Computed values

LDA gives AmSb in R-3m, #166 a computed Eg of 0.00 eV.
PBEsol+DMFT predicts that Co₆Ga₅Al in Cmmm, #65 has a computed Eg of 0.00 eV.
B3LYP predicts that Cd5Hg2STe6 in Cm (+2.4% biaxial strain in the (001) plane) has a computed Eg of 1.07 eV.
GW (G0W0@HSE06) gives SbN₉ in R-3, #148 (pressurized to 0.5 GPa) a computed Eg of 5.16 eV.
HSE12s predicts that Pb₃CdS₂Se₂ in R3m, #160 (-2.25% biaxial strain parallel to (11-20)) has a computed Eg of 0.88 eV.
GAM gives FePtPd3Ni3 in Pmm2 a computed Eg of 0.00 eV.
r2SCAN+SOC gives HfRh₄In₂Si in P4/mmm, #123 (under biaxial strain of +2% in the (001) plane, other dimensions fixed) a computed Eg of 0.00 eV.
HSE06 gives In₂NP in P4/nmm, #129 (pressurized to 2 GPa) a computed Eg of 0.00 eV.
LDA gives Zr₂TaMn₃ in P4/mmm, #123 a computed Eg of 0.00 eV.
mBEEF predicts that MnTiVSe₄ in Cm, #8 (ferromagnetic alignment) has a computed Eg of 0.00 eV.
PBEsol gives Cu₇Ag₂ in P-31m, #162 (+4.5% [0001]/[1-100] shear strain) a computed Eg of 0.00 eV.
BLYP predicts that BaAu5Zn in I-4m2 has a computed Eg of 0.00 eV.
HSE06+D3(BJ) predicts that Ti₃Se₄Te₂ in P-6m2, #187 has a computed Eg of 0.00 eV.
HSE06 gives TlPbCl₃ in Pnma, #62 a computed Eg of 3.74 eV.
HSE06 gives MgInB₄ in P6/mmm, #191 a computed Eg of 0.00 eV.
HSE06 predicts that Li2GeTe3 in P1 has a computed Eg of 1.03 eV.
HSE06+D3 gives C₄H₁₀N₂O₂ in Pnma, #62 (under biaxial strain of +1.6% in the (100) plane, other dimensions fixed) a computed Eg of 6.12 eV.
HSE06 predicts that YUO₄ in I4₁/amd, #141 (remark: doubtful) has a computed Eg of 1.44 eV.
DD-RSH-CAM predicts that BaMoO₄ in I4₁/a, #88 (pressurized to 16 GPa) has a computed Eg of 6.98 eV. Measurements on BaMoO4 (scheelite, I41/a) at ambient pressure find an optical gap of 4.47 eV (powder, ball-milled 30 min at 850 rpm, crystallite size 27 nm, UV-Vis absorption).
HSE06 gives CdHg₃Mg₄S₂Se₆ in Cm, #8 (+2% strain applied along the [010] axis) a computed Eg of 1.14 eV.
PBEsol+SOC predicts that CrAsSiO in Pmma, #51 has a computed Eg of 0.00 eV.
r2SCAN+rVV10 predicts that FeBr₄ in I-42m, #121 has a computed Eg of 0.00 eV.
WC predicts that BaYAs in I4/mmm has a computed Eg of 0.00 eV.
PBEsol+DMFT predicts that PdPtZnTe₆ in P312, #149 (constrained to the PdPtNiTe₆ lattice) has a computed Eg of 0.00 eV.
HSE12s gives In₂HfBr₂I₄ in C2/m, #12 (+3% biaxial strain parallel to (100)) a computed Eg of 2.81 eV.
HSE06 gives Ba3ZrTi2O9 in Amm2 a computed Eg of 3.51 eV.
r2SCAN gives In₂Ga₂Te₃S₃ in Cm, #8 a computed Eg of 0.66 eV.
PBEsol predicts that Pb₃BeSSe₃ in Cm, #8 has a computed Eg of 0.73 eV.
HSE06 predicts that Y₄Ag₄Se₃STe₄ in Pm, #6 has a computed Eg of 2.33 eV.
OFR2 predicts that Cs₂PdNiH₆ in P-3m1, #164 has a computed Eg of 0.20 eV.
rev-vdW-DF2 gives In₂B₄PSb₅ in P3m1, #156 (-1.5% biaxial strain parallel to (0001)) a computed Eg of 0.00 eV.
RS-DDH gives Cs₂Rb₂Ag₂PAs in Pm, #6 a computed Eg of 1.88 eV.